Simulation summary

HSE06 hybrid DFT gives a (11-20)-oriented film of PdAgSn2 intermetallic (approx. thickness 10 Å, Sb instead of the outermost Sn) a calculated band gap of 0.0 eV.
HSE06 hybrid DFT gives the (0001) surface plane of AuAl intermetallic (#193) (film thickness 9.5 Å) a calculated band gap of 0.0 eV. Experimentally, bulk AuAl (phase not stated) has a band gap of 0 eV (metallic, no gap).
sX-LDA predicts that the (10-11) Al2 Ge2 O8 Sr1 surface (#147) (film thickness 11.9 Å) has a calculated band gap of 3.3 eV.
HSE06 hybrid DFT predicts that the (10-11) surface plane of MgHfO3 (magnesium hafnium oxide) (#148) (film thickness 8.7 Å) has a calculated band gap of 5.1 eV.
rVV10 predicts that MgNiO3 (magnesium nickel oxide) (#148) has a calculated band gap of 1.2 eV.
r2SCAN meta-GGA gives Al8 Ga4 La2 Pd1 Pt1 (#139) a calculated band gap of 0.0 eV.
HSE06 hybrid DFT predicts that a (001)-oriented film of Zr3Au2Zn4 intermetallic (~14 Å thick ({10-11} of the parent hexagonal lattice), outermost Zn replaced by Cu) has a calculated band gap of 0.0 eV.
DFT-LDA predicts that HfAgAu3 (Amm2) has a calculated band gap of 0.0 eV.
r²SCAN+SOC gives VTa2NbC4 (vanadium tantalum niobium carbide) (#160) a calculated band gap of 0.0 eV.
r²SCAN+D3(BJ) gives Ag1 C1 N1 O1 (#11) a calculated band gap of 3.4 eV.
HSE06 hybrid DFT predicts that the (11-20) surface plane of BaPd2Ge (barium palladium germanide) (#194) (film thickness 4.4 Å) (remark: doubtful) has a calculated band gap of 0.3 eV.
HSE06 hybrid DFT gives the (1 0 0) surface plane of HfNiSi3 (hafnium nickel silicide) (#65) (film thickness 3.9 Å) a calculated band gap of 0.0 eV.